Computed values

[transition-state theory on optB88-vdW//r2SCAN+rVV10] amorphous HfO2 with 6.7 OH per nm², reaction O-[C8H11O2Si]* + HfCp(NMe2)3 → O-Hf(C5H5)(NMe2)2* + [C8H11O2Si]NMe2* (HfCp(NMe2)3 = (cyclopentadienyl)tris(dimethylamido)hafnium) at a full inhibitor layer of trimethoxy(phenyl)silane (bound by SiPh(OMe)3 + H* → SiC8H11O2* + CH4O; 2.5 per nm²), less one molecule per cell,, 1.19 nm² cell, gas at 10 Pa (remark: not checked against measurements; an unconfirmed saddle; one patch of a glass that a learned potential made; other bonds change too; the reference layer relaxed to a lower form; with estimated vibrations): base-10 logarithm of the unimolecular rate constant from the adsorbed state in s⁻¹ at 250 °C = -9.5
[transition-state theory on rev-vdW-DF2//r2SCAN+rVV10] W(110) (clean surface), reaction MoCp2H2 → MoH(C5H5)2* + H* (MoCp2H2 = bis(cyclopentadienyl)dihydridomolybdenum) at a full inhibitor layer of bis(dimethylamino)dimethylsilane (bound by SiMe2(NMe2)2 → SiC4H12N* + C2H6N*; 1.3 per nm²), 1.48 nm² surface unit cell, gas-phase pressure of 10 Pa (remark: not checked against measurements; from a constrained structure, not a true saddle; the inhibitors move aside, over an unknown barrier; the top may be a constrained point on the way into the layer; with estimated vibrations): base-10 logarithm of the unimolecular rate constant from the adsorbed state in s⁻¹ at 250 °C = -6.9
[transition-state theory on optB88-vdW//r2SCAN+rVV10] amorphous MoO3 with 4.1 OH per nm² (a model of molybdenum's native oxide), reaction [C6H6N]* + Ru(EtCp)2 → EtCp* + [C6H6N]Ru(EtCp) (Ru(EtCp)2 = bis(ethylcyclopentadienyl)ruthenium) at a full inhibitor layer of aniline (bound by aniline + OH* → C6H6N* + H2O; 2.7 per nm²), 1.46 nm² cell, gas at 10 Pa (remark: not checked against measurements; a structure isn't fully relaxed; from a constrained structure, not a true saddle; one patch of a glass that a learned potential made; with estimated vibrations): base-10 logarithm of the unimolecular rate constant from the adsorbed state in s⁻¹ at 250 °C = -7.6
[transition-state theory on optB88-vdW//r2SCAN+rVV10] bare WC(0001), ending in W, reaction Hf(NEtMe)4 → Hf(NEtMe)3* + NEtMe* (Hf(NEtMe)4 = tetrakis(ethylmethylamido)hafnium), 0.88 nm² cell, gas at 10 Pa (remark: r2SCAN+rVV10 missed its lab check on sticking probabilities; a lower, reacted state exists; crowded by its periodic images; with estimated vibrations): base-10 logarithm of the unimolecular rate constant from the adsorbed state in s⁻¹ at 250 °C = 4.5
[transition-state theory on optB88-vdW//r2SCAN+rVV10] bare Cu(111), reaction Hf(NMe2)4 → Hf(NMe2)3* + NMe2* (Hf(NMe2)4 = tetrakis(dimethylamido)hafnium) at a full inhibitor layer of butanoic acid (bound by nPrCOOH → C4H7O2* + ½ H2; 6.1 per nm²), 1.48 nm² cell, gas at 10 Pa (remark: not checked against measurements; a lower path may exist; a structure isn't fully relaxed; from a constrained structure, not a true saddle; the inhibitors move aside, over an unknown barrier; with estimated vibrations): base-10 logarithm of the unimolecular rate constant from the adsorbed state in s⁻¹ at 250 °C = -50.1
[transition-state theory on optB88-vdW//r2SCAN+rVV10] Mo(110) (clean surface), reaction Si(OH)(OtBu)3 → Si(OtBu)3* + OH* (Si(OH)(OtBu)3 = tris(tert-butoxy)(hydroxy)silane) at a full inhibitor layer of aniline (bound by aniline → C6H6N* + ½ H2; 2.6 per nm²), 1.54 nm² surface unit cell, gas-phase pressure of 10 Pa (remark: not checked against measurements; an unconfirmed saddle; the inhibitors move aside, over an unknown barrier; with estimated vibrations): base-10 logarithm of the unimolecular rate constant from the adsorbed state in s⁻¹ at 250 °C = -19.1
[transition-state theory on rev-vdW-DF2//r2SCAN+rVV10] clean TiN(100), reaction NiCp2 → Ni(C5H5)* + C5H5* (NiCp2 = bis(cyclopentadienyl)nickel) at a full inhibitor layer of aniline (bound by aniline → C6H6N* + ½ H2; 4.5 per nm²), 1.78 nm² surface unit cell, gas-phase pressure of 10 Pa (remark: not checked against measurements; from a constrained structure, not a true saddle; its electronic state is in doubt; with estimated vibrations): base-10 logarithm of the unimolecular rate constant from the adsorbed state in s⁻¹ at 250 °C = -63.2
[transition-state theory on optB88-vdW//r2SCAN+rVV10] amorphous SiO2 with 4.1 OH/nm², reaction CoCp(CO)2 → Co(C5H5)(CO)* + CO (CoCp(CO)2 = dicarbonyl(cyclopentadienyl)cobalt) at a full inhibitor layer of bis(dimethylamino)dimethylsilane (bound by SiMe2(NMe2)2 + H* → SiC4H12N* + C2H7N; 2.1 per nm²), less one molecule per cell,, 1.45 nm² surface unit cell, gas-phase pressure of 10 Pa (remark: not checked against measurements; one patch of a glass that a learned potential made; the reference layer relaxed to a lower form; the slab has a lower form; with estimated vibrations): base-10 logarithm of the unimolecular rate constant from the adsorbed state in s⁻¹ at 250 °C = -6.8
[transition-state theory on optB88-vdW//r2SCAN+rVV10] amorphous Si3N4 with surface densities of 4.3 NH2 and 4.3 NH per nm², reaction [C6H5O]* + Hf(NMe2)4 → NMe2* + [C6H5O]Hf(NMe2)3 (Hf(NMe2)4 = tetrakis(dimethylamido)hafnium) at a full inhibitor layer of phenol (bound by phenol → C6H5O* + H*; 1.7 per nm²), 1.16 nm² surface unit cell, gas-phase pressure of 10 Pa (remark: not checked against measurements; from a constrained structure, not a true saddle; its edge-sharing tetrahedra may be unusually reactive; one patch of a glass that a learned potential made; the slab has a lower form; with estimated vibrations): base-10 logarithm of the unimolecular rate constant from the adsorbed state in s⁻¹ at 250 °C = -8.8
[transition-state theory on HSE06-D3(BJ)//r2SCAN+rVV10] amorphous Si2N2O with 1.7 NH2, 3.4 OH and 3.4 NH per nm², reaction O-[C3H9Si]* + Hf(NMe2)4 → O-Hf(NMe2)3* + [C3H9Si]NMe2 (Hf(NMe2)4 = tetrakis(dimethylamido)hafnium) at a full inhibitor layer of (dimethylamino)trimethylsilane (bound by SiMe3(NMe2) + H* → SiC3H9* + C2H7N; 2.5 per nm²), 1.18 nm² cell, gas at 10 Pa (remark: not checked against measurements; an unconfirmed saddle; its edge-sharing tetrahedra may be unusually reactive; one patch of a glass that a learned potential made; the slab has a lower form; with estimated vibrations): base-10 logarithm of the unimolecular rate constant from the adsorbed state in s⁻¹ at 250 °C = -21.2
[transition-state theory on optB88-vdW//r2SCAN+rVV10] Ru(0001) surface covered by disordered RuO2 with 3.8 OH/nm² (Ru native-oxide model), reaction HfCp(OMe)3 → Hf(C5H5)(OMe)2* + OMe* (HfCp(OMe)3 = (cyclopentadienyl)trimethoxohafnium), 1.57 nm² surface unit cell, gas-phase pressure of 10 Pa (remark: r2SCAN+rVV10 missed its lab check on sticking probabilities; includes a change of the surface's moments; includes a rearrangement of the surface; its electronic state is in doubt; one patch of a glass that a learned potential made; the saddle may be that of another motion; with estimated vibrations): base-10 logarithm of the unimolecular rate constant from the adsorbed state in s⁻¹ at 250 °C = -2.2
[transition-state theory on optB88-vdW//r2SCAN+rVV10] amorphous Al2O3 with 7.2 OH/nm², reaction SiPh(OMe)3 → SiPh(OMe)2* + OMe* (with one of the surface's OH pulled off it and onto the Si, so that the unit has no bond to the surface; SiPh(OMe)3 = trimethoxy(phenyl)silane), 2.22 nm² surface unit cell, gas-phase pressure of 10 Pa (remark: r2SCAN+rVV10 missed its lab check on sticking probabilities; a higher saddle may lie on the way; one patch of a glass that a learned potential made; the slab has a lower form; with estimated vibrations): base-10 logarithm of the unimolecular rate constant from the adsorbed state in s⁻¹ at 250 °C = 1.2
[transition-state theory on optB88-vdW//r2SCAN+rVV10] amorphous WO3 with 4.1 OH per nm² (a model of tungsten's native oxide), reaction O-H* + Ru(PhEt)(Et-chd) → O-Ru(Et-chd)(PhEt·H)* (Ru(PhEt)(Et-chd) = (1-ethyl-1,4-cyclohexadiene)(ethylbenzene)ruthenium), 1.46 nm² cell, gas at 10 Pa (remark: r2SCAN+rVV10 missed its lab check on sticking probabilities; a lower path may exist; an electron probably moves on adsorption; crowded by its periodic images; one patch of a glass that a learned potential made; the adsorbed molecule is an ion; with estimated vibrations): base-10 logarithm of the unimolecular rate constant from the adsorbed state in s⁻¹ at 250 °C = 4.8
[transition-state theory on optB88-vdW//r2SCAN+rVV10] wurtzite CoO(0001) with 5.7 bridging OH per nm² (a model of cobalt's native oxide), carrying the product of MoOF4 → MoOF3* + F*, reaction MoOF3* + H2 → MoHF3(OH)*, 1.40 nm² cell, gas at 10 Pa (remark: not checked against measurements; the precursor's own reaction is doubtful; this method nearly closes the oxide's gap; with estimated vibrations): base-10 logarithm of the unimolecular rate constant from the adsorbed state in s⁻¹ at 250 °C = -3.6
[transition-state theory on rev-vdW-DF2//r2SCAN+rVV10] bare Ru(0001), reaction Hf(NMe2)4 → Hf(NMe2)3* + NMe2* (Hf(NMe2)4 = tetrakis(dimethylamido)hafnium) at a full inhibitor layer of phenol (bound by phenol → C6H5O* + ½ H2; 2.5 per nm²), less one molecule per cell,, 1.57 nm² cell, gas at 10 Pa (remark: not checked against measurements; the inhibitors move aside, over an unknown barrier; with estimated vibrations): base-10 logarithm of the unimolecular rate constant from the adsorbed state in s⁻¹ at 250 °C = 1.1
[transition-state theory on rev-vdW-DF2//r2SCAN+rVV10] AlN(0001), with NH2 on three in four of the top Al atoms and NH3 on the rest, carrying the product of N-H* + MoO2(acac)2 → N-MoO(OH)(acac)2*, reaction MoO(OH)(acac)2* + H2 → (MoO(OH)(acac)2·H2)* (with its H-H bond parted), 1.00 nm² surface unit cell, gas-phase pressure of 10 Pa (remark: not checked against measurements; the path was followed in a higher electronic state; the polar slab has an unscreened field; the precursor's own reaction is doubtful; the reference surface relaxed to a lower form; with estimated vibrations): base-10 logarithm of the unimolecular rate constant from the adsorbed state in s⁻¹ at 250 °C = -3.1